| Compound | Case | Theory | Remark | ¹⁷O NMR quadrupolar coupling parameter C_Q [MHz] | Quadrupolar asymmetry |
|---|---|---|---|---|---|
| amorphous InGaZnO4 | O atom (bonded to 1 In, 1 Ga and 2 Zn; 3.22 Å from the defect) at an O vacancy (charge 0; the missing O was bonded to 2 In and 2 Ga; nearest metals In at 1.6 Å, Ga at 2.0 Å, Ga at 2.4 Å, In at 2.6 Å and Zn at 2.9 Å) | r2SCAN | such values missed their lab check; a learned potential made the glass | 2.34 | 0.69 |